First-principles data

Crystal & System & Functional & Remark & Result \\
\hline
amorphous In-Ga-Zn oxide (In:Ga:Zn = 5:1:3) & O atom (bonded to 2 In and 2 Zn; 2.63 Å from the defect) at interstitial H (charge -1; as H on metal; nearest metals Zn at 1.7 Å, In at 2.0 Å, In at 3.0 Å, Zn at 3.1 Å and In at 3.5 Å) & HSE06 on r2SCAN geometries & such values missed their lab check; a learned potential made the glass; usually not the lowest form at this charge & C_Q (e²qQ/h) of ¹⁷O -3.10 MHz \\
4H-SiC & H$_{\mathrm{i}}$-C$_{\mathrm{Si}}$ complex, 4H polytype, charge -1, on the Si site with 4 C at 1.88 to 1.89 Å, atom: C with 1 H at 1.11 Å and 3 C at 1.62 to 1.63 Å, part of the defect & r²SCAN & - & C Bader charge q (ground state) -0.15 e \\